## dried amorphous SiO2 with 1.4 × 10¹⁴ free OH/cm² and strained, exposed surface Si, inhibitor layer of (dimethylamino)trimethylsilane (bound by SiMe3(NMe2) → SiC3H9* + C2H6N*, opening a bond of the surface), 1.45 nm² cell
ωB97M-V//r²SCAN+rVV10 results
remark: r2SCAN+rVV10 missed its lab check on layers' densities and losses; one more molecule would fit; one patch of a glass that a learned potential made; the slab has a lower form
saturation coverage, until sites run out or further molecules gain over 1.0 eV less than the first: 0.7 molecules per nm²